Simulation summary

r2SCAN meta-GGA gives the 193Ir Mössbauer spectrum of Y3IrSn (Cmcm) an isomer shift against Ir metal (Ir) of 3.28 mm/s.

r2SCAN meta-GGA predicts that the 193Ir Mössbauer spectrum of ZrIrPdGa (I4̄m2) has an isomer shift against Ir metal (Ir) of 0.10 mm/s.

r2SCAN meta-GGA gives the 193Ir Mössbauer spectrum of BaSr₄Ir (C2/m) an isomer shift against Ir metal (Ir) of 2.12 mm/s.

r2SCAN meta-GGA gives the 193Ir Mössbauer spectrum of CoRh₂Ir (Cm) an isomer shift against Ir metal (Ir) of 0.84 mm/s.

r2SCAN meta-GGA predicts that the 193Ir Mössbauer spectrum of Zr₂MoIr (P4/mmm) has an isomer shift against Ir metal (Ir) of 1.48 mm/s.

r2SCAN meta-GGA predicts that the 193Ir Mössbauer spectrum of Ti₂IrPdGa₂ (P6̄m2) has an isomer shift against Ir metal (Ir) of 0.64 mm/s.

r2SCAN meta-GGA gives the 193Ir Mössbauer spectrum of Ir₃Ga₂S₂ (R3̄m) an isomer shift against Ir metal (Ir) of -0.92 mm/s.

r2SCAN meta-GGA gives the 193Ir Mössbauer spectrum of Hf₄Ni₃Ir (Pm) an isomer shift against Ir metal (Ir) of 2.62 mm/s.